DFT results

With r2SCAN, we obtain for CrNi6Sb (P4/mmm) (remark: doubtful: it includes the strain energy of another functional's geometry) a ΔHf of 0.0 eV atom⁻¹.
With HSE06, we obtain for Hg3S2Te (Cm) a calculated energy gap of 0.0 eV.